DFT results

Q: What does HSE06 on r2SCAN geometries give for a Zn atom (bonded to 4 O; 3.02 Å from the defect) at interstitial H (charge -1; as H on metal; nearest metals Zn at 1.6 Å, Ga at 2.1 Å, Ga at 2.4 Å, Zn at 3.0 Å and Zn at 3.1 Å) in amorphous Ga-Zn oxide (Ga:Zn = 1:1) (remark: such values missed their lab check; a learned potential made the glass; usually not the lowest form at this charge)?
A: The ⁶⁷Zn quadrupolar coupling constant C_Q is 25.7 MHz.

Q: What does r2SCAN give for a Zn atom (bonded to 4 O; 2.33 Å from the defect) at an O vacancy (charge +2; the missing O was bonded to 4 Zn; nearest metals Zn at 2.2 Å, Zn at 2.2 Å, Zn at 2.3 Å, Zn at 2.6 Å and In at 2.9 Å) in a-In-Zn-O (cation ratio In:Zn = 1:5) (remark: such values missed their lab check; a learned potential made the glass)?
A: The ⁶⁷Zn quadrupolar coupling constant C_Q is 24.0 MHz and the electric field gradient asymmetry parameter is 0.69.